{"formula": "hexagonal NbB₂", "xc": "PBEsol+SOC", "softest optical mode frequency at q = 0 (negative if unstable) [cm⁻¹]": 435.4}
{"formula": "orthorhombic SnGe₈Si₃", "sg": "Pmm2", "xc": "GFN1-xTB (tight binding)", "softest optical mode frequency at q = 0 (negative if unstable) [cm⁻¹]": 32.91}
{"formula": "rhombohedral SnHf₂C", "sg": "R3m", "xc": "DFT-PBEsol", "softest optical mode frequency at q = 0 (negative if unstable) [cm⁻¹]": 80.10}
{"formula": "CrB-type NiB", "xc": "MACE-MPA-0 (machine-learned potential)", "softest optical mode frequency at q = 0 (negative if unstable) [cm⁻¹]": 195.4}
{"formula": "Cu3In", "sg": "I4/mmm", "xc": "HSE12", "softest optical mode frequency at q = 0 (negative if unstable) [cm⁻¹]": 106.7}
{"formula": "tetragonal GaZn₂Ca₃", "sg": "P4/mmm", "xc": "DFT-HSE06", "softest optical mode frequency at q = 0 (negative if unstable) [cm⁻¹]": 80.29}
{"formula": "hexagonal ZnIrNb", "sg": "P6̄m2", "xc": "DFT-HSE06", "softest optical mode frequency at q = 0 (negative if unstable) [cm⁻¹]": 45.54}
{"formula": "fluorite-type CoSi₂", "sg": "Fm3̄m", "case": "+6.75% shear, axes [110] and [001]", "xc": "GFN1-xTB (tight binding)", "softest optical mode frequency at q = 0 (negative if unstable) [cm⁻¹]": 298.8}
{"formula": "rhombohedral Zn₃Cd₄S₅Te₂", "sg": "R3m", "case": "+1% biaxial strain parallel to (0001)", "xc": "PET-OMat-S+D3(BJ) (machine-learned potential)", "softest optical mode frequency at q = 0 (negative if unstable) [cm⁻¹]": 16.40}
{"formula": "ScAlN2", "sg": "Pmn21", "xc": "DFT-PBEsol", "softest optical mode frequency at q = 0 (negative if unstable) [cm⁻¹]": 166.6, "mean κ_lat (T = 300 K) [W m⁻¹ K⁻¹]": 46.44, "κ_l,avg (300 K, no isotope scattering) [W m⁻¹ K⁻¹]": 46.46}
{"formula": "monoclinic Re₂WS₂Se₄", "sg": "Cm", "xc": "rVV10", "softest optical mode frequency at q = 0 (negative if unstable) [cm⁻¹]": 74.04}
{"formula": "9R-ZnS", "lab value": "ZnS (ZnS type): electronic permittivity 5.07; ZnS (phase not stated): refractive index 2.37 (mean index); ZnS (wurtzite, P63mc): size of the birefringence 0.004 (single crystal, at 1400 nm)", "xc": "DFT-PBEsol", "softest optical mode frequency at q = 0 (negative if unstable) [cm⁻¹]": 63.77, "mean high-frequency relative permittivity": 6.046, "directionally averaged long-wavelength refractive index": 2.459, "birefringence (n_e − n_o)": 0.017}
{"formula": "tetragonal CaNaRbH₄", "sg": "I4mm", "xc": "DFT-r2SCAN", "softest optical mode frequency at q = 0 (negative if unstable) [cm⁻¹]": -189.5, "mean high-frequency relative permittivity": 2.863, "directionally averaged long-wavelength refractive index": 1.692, "birefringence (n_e − n_o)": -0.015}
{"formula": "tetragonal AuAg₂MnS₄", "sg": "I4̄2m", "xc": "MACE-MPA-0 (machine-learned potential)", "remark": "doubtful: it relaxed to a cell whose proportions differ from the given one's by over 8%", "softest optical mode frequency at q = 0 (negative if unstable) [cm⁻¹]": 16.95}
{"formula": "tetragonal PtCaN", "sg": "P4/mmm", "xc": "optB88-vdW", "softest optical mode frequency at q = 0 (negative if unstable) [cm⁻¹]": 143.7}
{"formula": "tetragonal Si₅CGe₄", "sg": "I4̄m2", "case": "+3.6% shear, axes [110] and [001]", "xc": "DFT-PBEsol", "softest optical mode frequency at q = 0 (negative if unstable) [cm⁻¹]": 72.24}
{"formula": "A15 AuNb₃", "case": "+3% (111) biaxial strain, out-of-plane dimension fixed", "xc": "DFT-HSE06", "softest optical mode frequency at q = 0 (negative if unstable) [cm⁻¹]": 65.03}
{"formula": "hexagonal CaTe", "sg": "P6₃/mmc", "xc": "DFT-r2SCAN", "softest optical mode frequency at q = 0 (negative if unstable) [cm⁻¹]": 84.75, "mean κ_lat (T = 300 K) [W m⁻¹ K⁻¹]": 5.025, "basal-plane (⊥ c) lattice thermal conductivity at T = 300 K [W m⁻¹ K⁻¹]": 4.710, "c-axis lattice thermal conductivity at 300 K [W m⁻¹ K⁻¹]": 5.654, "κ_l,avg (300 K, no isotope scattering) [W m⁻¹ K⁻¹]": 5.185}
{"formula": "trigonal Mg₃HgSe₃Te", "sg": "P3m1", "xc": "PET-OMat-S (machine-learned potential)", "softest optical mode frequency at q = 0 (negative if unstable) [cm⁻¹]": 24.52}
{"formula": "triclinic PtLaO₄", "sg": "P1̄", "case": "at the lattice parameters of LaNiO₄", "xc": "DFT-r2SCAN", "softest optical mode frequency at q = 0 (negative if unstable) [cm⁻¹]": 80.46}
{"formula": "tetragonal GaCu₂Ag", "sg": "P4/mmm", "xc": "DFT-HSE06", "remark": "doubtful: it relaxed to a cell whose proportions differ from the given one's by over 8%", "softest optical mode frequency at q = 0 (negative if unstable) [cm⁻¹]": 42.17}
{"formula": "rhombohedral ZrSHCl", "sg": "R3m", "case": "+2.4% uniaxial deformation along [11̄00], cell otherwise fixed", "xc": "PET-OMat-S+D3(BJ) (machine-learned potential)", "softest optical mode frequency at q = 0 (negative if unstable) [cm⁻¹]": 177.1}
{"formula": "cubic AgPt₆Mg", "sg": "Fm3̄m", "xc": "EAM (force field)", "softest optical mode frequency at q = 0 (negative if unstable) [cm⁻¹]": 57.26}
{"formula": "trigonal SnRu₂MnSc₂", "sg": "P3̄m1", "xc": "DFT-PBEsol", "softest optical mode frequency at q = 0 (negative if unstable) [cm⁻¹]": 104.2}
{"formula": "rhombohedral V₃WZr₂", "sg": "R3̄m", "xc": "DFT-HSE06", "softest optical mode frequency at q = 0 (negative if unstable) [cm⁻¹]": 134.8}
{"formula": "trigonal RuHfI₆", "sg": "P3̄1m", "case": "+1.5% biaxial strain parallel to (0001)", "xc": "PET-MAD-S 1.6+D3(BJ) (machine-learned potential)", "softest optical mode frequency at q = 0 (negative if unstable) [cm⁻¹]": 13.97}
{"formula": "tetragonal Pt₂PdFe", "sg": "P4/mmm", "case": "uniaxially strained by +0.75% along [110]", "xc": "EAM (force field)", "softest optical mode frequency at q = 0 (negative if unstable) [cm⁻¹]": 111.2}
{"formula": "monoclinic CaN₂Cl₂", "sg": "C2/m", "case": "+2.4% (001) biaxial strain, out-of-plane dimension fixed", "xc": "r²SCAN+D3(BJ)", "softest optical mode frequency at q = 0 (negative if unstable) [cm⁻¹]": 33.29}
{"formula": "trigonal IrKTe₂", "sg": "P3̄m1", "xc": "LDA+SOC", "softest optical mode frequency at q = 0 (negative if unstable) [cm⁻¹]": 96.09}
{"formula": "TiPtZn", "sg": "Cmcm", "xc": "DFT-HSE06", "softest optical mode frequency at q = 0 (negative if unstable) [cm⁻¹]": 64.09}
{"formula": "monoclinic V₂Mg₂O₇", "sg": "C2/m", "case": "-1.5% (100) biaxial strain, out-of-plane dimension fixed", "xc": "DFT-PBEsol", "softest optical mode frequency at q = 0 (negative if unstable) [cm⁻¹]": 67.33, "mean high-frequency relative permittivity": 4.449, "directionally averaged long-wavelength refractive index": 2.109}
{"formula": "rhombohedral AlIn₄N₂As₃", "sg": "R3m", "case": "at the lattice parameters of Ga₄AlN₂As₃", "xc": "DFT-r2SCAN", "softest optical mode frequency at q = 0 (negative if unstable) [cm⁻¹]": -45.77}